[DFT (r2SCAN)] AlZrCu2 (P4/mmm): average volume per atom = 15 Å^3/atom
[DFT (r2SCAN)] Ag3AsSe4 (Pmn21): e-ph coupling parameter for 0.05 doped holes per atom using the r²SCAN functional = 0.308, r2SCAN logarithmically averaged phonon energy ħω_log at a doping of 0.05 holes per atom = 8.1 meV, T_c (anisotropic, r2SCAN, 0.05 holes/atom) = 0.0 K, superconducting T_c at 0.05 holes/atom (r2SCAN) = 0.0 K
[r2SCAN+rVV10, for the best-conducting or the mean polarisation] BiPt2La4 (Cmcm) (remark: above a zero of ε1 at 0.35 eV that is too damped to count): energy of the lowest-lying plasmon mode for the most conducting or the mean polarization = 11.98 eV
[r2SCAN+rVV10] C12H5N18 (P-1): ρ_calc = 2.04 g/cc, energy relative to competing phases = 139 meV atom⁻¹, cohesive energy (E_coh) = 5.40 eV atom⁻¹, total DOS at the Fermi energy = 0.06 per eV per atom
[DFT (r2SCAN)] SnZn2SiP4 (I-4): average volume per atom = 21 Å^3/atom
[DFT (r2SCAN)] Pb4Rb2O7(-221) surface (P-1): surface energy per unit area = 0.5 J m⁻²
[DFT (PBEsol)] Ti10Ga3As3 (P-62m): intrinsic resistivity at 300 K = 68 μΩ-cm
[DFT (r2SCAN)] UIr3B2 (P6/mmm), (11-21) surface: surface energy per unit area = 2.0 J m⁻²
[r2SCAN, with independent particles] Ag5Sc4La (P4/mmm): extinction coefficient k of the film at 365 nm = 1.99, index of refraction of the film at 365 nm = 1.75
[DFT (r2SCAN)] BiCuTe2 (P3m1): ΔE_f = -0.2 eV atom⁻¹ [measured: BiCuTe2 (phase not stated): formation enthalpy = -61.3 kJ/mol, or -0.159 eV/atom (298 K, EMF)]
[r2SCAN+U] CrOF (Pmn21): average volume per atom = 11 Å^3/atom
[r2SCAN+rVV10] Ta2InBiO8 (P-1): ΔE_f = -2.6 eV atom⁻¹